monoclinic Hf0.5Zr0.5O2, space group P21/c (-1% biaxial strain relative to the polar phase's (101) plane, lowest-energy orientation for this phase, one Hf16Zr16O64 SQS cell) was studied in r2SCAN+rVV10 (remark: the monoclinic phase is strongly distorted), where its mean Born effective charge on Hf atoms equals 5.29 e, its mean Born effective charge on Zr atoms equals 5.35 e and its mean Born effective charge on O atoms equals -2.66 e.
t-HfO2 (P42/nmc) (pinned to the (001) surface mesh of the polar phase at -2% biaxial strain, own lowest-energy film orientation) was studied in r2SCAN+rVV10, where its mean Born effective charge on Hf atoms equals 5.27 e and its mean Born effective charge on O atoms equals -2.64 e.